Computed values

1. HfSiC2 [R3m]: PET-OMAD-S (machine-learned potential) lowest ω<sub>opt</sub>(Γ) (< 0 if imaginary) 129.0 cm⁻¹
2. BaMn2As2 [I4/mmm], La substituting for Ba, 1 in 5: r2SCAN (remark: doubtful: it includes the strain energy of another functional's geometry) substitution energy 0.85 eV
3. AlGa<sub>4</sub>As<sub>5</sub> [R3m], Cd<sub>Ga</sub> (site 4 of 4), 1 in 16: LDA (remark: doubtful) total spin magnetic moment of the cell 0.465 μB, largest on-site spin moment 0.096 μB
4. Ge<sub>9</sub>Si<sub>5</sub> [Cm], Si<sub>Ge</sub> (q = 0) (site 7 of 9), 42-atom cell, Ge-rich: PBEsol defect formation enthalpy ΔH<sub>f</sub> -0.05 eV
5. zinc-blende MgSe [F-43m], (110) surface, 6.3 Å film: r2SCAN surface energy σ 0.57 J m-2
6. ZrHfSiGeO<sub>8</sub> [I-4]: PBEsol ΔH<sub>f</sub> -2.91 eV/atom
7. cadmium selenite [Pnma]: PBEsol ΔH<sub>f</sub> -1.05 eV/atom; vs measured: CdSeO3 (phase not stated): formation enthalpy = -137.5 kcal/mol (298 K)
8. (001) Cu<sub>2</sub>Co<sub>3</sub> surface [Immm], 6.1 Å film: LDA net magnetization 1.02 Bohr magnetons per atom